| Compound | Symmetry | Case | Method | Remark | Result |
|---|---|---|---|---|---|
| hexagonal GeSb4Te7 | P-3m1 | Bi substituting for Sb (site 1 of 2), 1 in 16 | rev-vdW-DF2 | - | substitution energy E<sub>sub</sub> -0.22 eV |
| IrCu<sub>5</sub>Al<sub>4</sub> | C2/m | - | PET-OMat-S (machine-learned potential) | without LO-TO splitting | top zone-centre optical mode 369 cm⁻¹ |
| MgWO<sub>4</sub> (magnesium tungstate) | I4<sub>1</sub>/amd | (110) face, t<sub>film</sub> = 7.1 Å | GGA-PBEsol | - | EA 3.40 eV |
| B20 RuGe | P213 | (001) surface, 4.8 Å film | WC | doubtful: it includes the strain energy of another functional's geometry | surface energy 1.41 J/m^2 |